crystal & symmetry & case & method & surface formation energy [J/m2] \\
\hline
hexagonal AlPt$_{5}$ & P$\bar{6}$2m & (10$\bar{1}$0) slab, film thickness 4.1 Å & MEAM (force field) & 2.15 \\